Calculated properties

Q: What does optB88-vdW//rev-vdW-DF2 give for the reaction Rh(CH2CHCH2)2(CH2CHCH)* → Rh(CH2CHCH2)2* + CH2CHCH* on Rh(111) (remark: this method puts whole depositions too far uphill)?
A: The surface reaction energy ΔE, each adsorbate in its own cell is -0.08 eV.

Task: estimate the rev-vdW-DF2 result for the reaction SiClI3* → SiClI2* + I* on Si-terminated CoSi2(111) (remark: not checked against measurements).
Answer: surface reaction energy ΔE, each adsorbate in its own cell -1.41 eV

Task: estimate the RPBE//rev-vdW-DF2 result for the reaction Ni(CH2CHCH2)* → Ni(CH2CHCH)* + H* on Si-terminated NiSi2(111) (remark: this method puts whole depositions too far uphill).
Answer: surface reaction energy ΔE, each adsorbate in its own cell 0.95 eV

Task: estimate the rev-vdW-DF2//r2SCAN+rVV10 result for the reaction Hf(NMe2)4 → C8H23HfN4* + H* (by C-H scission, on the surface's metal atoms; Hf(NMe2)4 = tetrakis(dimethylamido)hafnium) at a full inhibitor layer of butanal (bound by butanal → C4H7O* + ½ H2; 5.6 per nm²), less one molecule per cell, on bare TiN(100) (1.78 nm² cell) (remark: not checked against measurements).
Answer: reaction energy to the adsorbed products, relative to the separated reactants 1.93 eV

Task: estimate the r2SCAN+rVV10//rev-vdW-DF2 result for SiICH$_{2}$CHCH$_{2}$ dissociation into CH$_{2}$CHCH$_{2}$ and SiI on the Si-terminated (011) surface of IrSi (lattice axes b < a < c) (remark: not checked against measurements; an adsorbate has partly split).
Answer: surface reaction energy ΔE, each adsorbate in its own cell 0.41 eV

Q: What does optB88-vdW//rev-vdW-DF2 give for N$_{2}$H$_{4}$(a) → NH$_{2}$NH(a) + H(a) on the Mo(110) surface with a preadsorbed oxygen density of 8.0 atoms/nm² (1.12 nm² surface supercell) (remark: not checked against measurements)?
A: The surface reaction energy ΔE, each adsorbate in its own cell is -0.66 eV.

Task: estimate the optB88-vdW//rev-vdW-DF2 result for AlF* -> Al* + F* on Al/Ir-terminated IrAl (110) (remark: this method puts whole depositions too far uphill).
Answer: surface reaction energy ΔE, each adsorbate in its own cell 1.53 eV

Q: What does rev-vdW-DF2 on r2SCAN+rVV10 geometries give for the reaction Si-O + H2O → Si-OH + H-O of one molecule with one Si-O bond in amorphous SiOₓ with x = 1.75 (modelled as Si40O70) (at one 1.62 Å bond picked as typical, with the attacked Si bonded to 4 O, and the leaving O to 2 Si at an angle of 125° to the bond) (remark: the same calculation in r2SCAN+rVV10 missed its lab check on reaction energies; the glass is a bond-switching model)?
A: The product-state energy with the free molecule plus empty glass as the zero of energy (negative = more stable) is 0.74 eV.

Task: estimate the optB88-vdW//rev-vdW-DF2 result for bond scission in adsorbed CH$_{3}$CH$_{2}$CH$_{2}$CH yielding CH$_{3}$CH$_{2}$CH$_{2}$C* + H* on the Ni/Si termination of NiSi(010) (Miller indices for b < a < c) (remark: not checked against measurements).
Answer: surface reaction energy ΔE, each adsorbate in its own cell 0.21 eV

Q: What does rev-vdW-DF2 give for the reaction Al(CH3CH(CH2)CH3)Cl2* → Al(CH3CH(CH2)CH3)Cl* + Cl* on Al/Sc-terminated Al3Sc(111) (remark: this method puts whole depositions too far uphill)?
A: The surface reaction energy ΔE, each adsorbate in its own cell is -0.20 eV.

Task: estimate the rev-vdW-DF2 result for CH$_{3}$CH$_{2}$CH$_{3}$* -> CH$_{3}$CH$_{2}$CH$_{2}$* + H* on δ-Ni$_{2}$Si(100) with Ni termination, in the b < a < c setting (remark: not checked against measurements).
Answer: surface reaction energy ΔE, each adsorbate in its own cell 0.39 eV

Task: estimate the r2SCAN+rVV10//rev-vdW-DF2 result for the reaction Co(tmeda)(C2H4)Cl* → Co(tmeda)Cl* + C2H4* on Al/Co-terminated CoAl(110) (tmeda: tetramethylethylenediamine) (remark: this method puts whole depositions too far uphill; the energy of spin polarization is rev-vdW-DF2's; a pose with a barely broken bond is lower; the slab's lower magnetic state isn't used).
Answer: surface reaction energy ΔE, each adsorbate in its own cell -0.78 eV

Task: estimate the RPBE//rev-vdW-DF2 result for the dissociation of adsorbed SiF$_{2}$N(CH$_{3}$)$_{2}$ into adsorbed N(CH$_{3}$)$_{2}$ and SiF$_{2}$ on the Si-terminated TaSi$_{2}$(10-12) surface (remark: not checked against measurements).
Answer: surface reaction energy ΔE, each adsorbate in its own cell 0.55 eV

Task: estimate the RPBE//rev-vdW-DF2 result for the reaction MoCl5* + SiI3* → MoCl4* + SiClI3* on Si-terminated tetragonal MoSi2(112) (remark: this method puts whole depositions too far uphill; an adsorbate has partly split).
Answer: surface reaction energy ΔE, each adsorbate in its own cell -0.13 eV

Q: What does r2SCAN on r2SCAN+rVV10 geometries give for the reaction Si-O + H2O → Si-OH + H-O of one molecule with one Si-O bond in low-k organosilicate glass (SiCOH) with a 2:3 CH3:Si ratio (Si$_{27}$C$_{18}$O$_{45}$H$_{54}$ supercell) (representative scissile bond of 1.61 Å, attacked Si center 4-fold coordinated by O, departing O 2-fold by Si with a bond angle of 145°) (remark: the same calculation in r2SCAN+rVV10 missed its lab check on reaction energies; the glass is a bond-switching model)?
A: The product-state energy with the free molecule plus empty glass as the zero of energy (negative = more stable) is 0.20 eV.

Q: What does ωB97M-V//r2SCAN+rVV10 give for the reaction aniline → NHPh* + H* (by N-H scission, opening one of the surface's Si-O bonds) on methylated a-SiO$_{2}$ (SiOCH model) with 2.8 Si-CH$_{3}$ and 1.4 OH per nm² (1.45 nm² surface unit cell) (remark: not checked against measurements; one patch of a glass that a learned potential made; the slab may have a lower form)?
A: The reaction energy to the adsorbed products, relative to the separated reactants is -0.61 eV.

Q: What does r2SCAN+rVV10 give for the etch step F2(g) → F (on a further Si) + F (on the site's own Si and its neighbour Ge), with the surface's Si-Ge (the named bond) parted (the first reaction of F2 near the Si-Ge dimer bond of (*Ge)(*GeH)(*Si)SiH) on Si$_{0.5}$Ge$_{0.5}$(100)-(2×1) slab with every dimer atom bonded to a single H (bonded neighbors of one Si in the initial state: H (1.49 Å), Si (2.36 Å), Ge (2.40 Å), Ge (2.45 Å), lateral cell area 1.22 nm²) (remark: not checked against measurements; one random arrangement of the alloy)?
A: The ΔE from the separated reactants to the product is -6.00 eV.

Task: estimate the optB88-vdW//rev-vdW-DF2 result for Ru(10-11): cyclo[C(CHCH)CHCHCHCH]* → cyclo[C(CHC)CHCHCHCH]* + H* (remark: not checked against measurements).
Answer: surface reaction energy ΔE, each adsorbate in its own cell -0.33 eV

Q: What does rev-vdW-DF2 give for dissociation of adsorbed CH$_{2}$NH into CH$_{2}$N* and H* on Si-terminated Mo$_{3}$Si(110) (remark: not checked against measurements)?
A: The surface reaction energy ΔE, each adsorbate in its own cell is 0.17 eV.

Task: estimate the r2SCAN+rVV10 result for the reaction Si-O + H2O → Si-OH + H-O of one molecule with one Si-O bond in ZrSiO$_{4}$ (amorphous) (lowest identified by screening such bonds) (remark: this method missed its lab check on reaction energies; a learned potential made the glass; the search is unsure in glasses with a metal; the attacked bond doesn't fully break).
Answer: product-state energy with the free molecule plus empty glass as the zero of energy (negative = more stable) -0.95 eV

Task: estimate the r2SCAN+rVV10 result for the reaction B-O + HCl → B-Cl + H-O of one molecule with one B-O bond in BPSG with an atomic ratio B:P:Si = 3:2:14 (modeled as Si$_{28}$B$_{6}$P$_{4}$O$_{75}$) (one reaction site chosen for a low transition state: 1.37 Å bond, attacked B 3-fold coordinated by O, leaving O linked to 1 B and 1 Si at 118° from the bond) (remark: this method missed its lab check on reaction energies; the glass is a bond-switching model; the attacked bond doesn't fully break).
Answer: product-state energy with the free molecule plus empty glass as the zero of energy (negative = more stable) 0.38 eV

Q: What does RPBE//rev-vdW-DF2 give for the elementary step SiH$_{2}$I* → SiHI* + H* on the Si-terminated (011) surface of PtSi (axes b < a < c) (remark: not checked against measurements)?
A: The surface reaction energy ΔE, each adsorbate in its own cell is -0.16 eV.

Q: What does HSE06-D3(BJ)//r2SCAN+rVV10 give for the reaction O-H* + SiPh(OMe)3 → O-SiPh(OMe)2* + MeOH (SiPh(OMe)3 = trimethoxy(phenyl)silane) on non-crystalline Al$_{2}$O$_{3}$ with 7.2 surface OH groups per square nanometer (2.22 nm² surface unit cell) (remark: not checked against measurements; one patch of a glass that a learned potential made; the slab has a lower form)?
A: The reaction energy to the adsorbed products, relative to the separated reactants is -1.75 eV, the ΔE$_{rxn}$ (separated reactants → separated products) is -0.96 eV and the ΔE$_{des}$ (gaseous product) is 0.79 eV.

Q: What does r2SCAN+rVV10 give for the reaction N-H* + MoCl5 → N-MoCl4* + HCl at a full inhibitor layer of pivalic acid (bound by tBuCOOH + NH2* → C5H9O2* + NH3; 3.4 per nm²), less one molecule per cell, on a-Si$_{3}$N$_{4}$ with 4.3 NH$_{2}$/nm² and 4.3 NH/nm² (1.16 nm² surface unit cell) (remark: not checked against measurements; its edge-sharing tetrahedra may be unusually reactive; one patch of a glass that a learned potential made; the slab has a lower form)?
A: The ΔE$_{rxn}$ (separated reactants → separated products) is 0.02 eV.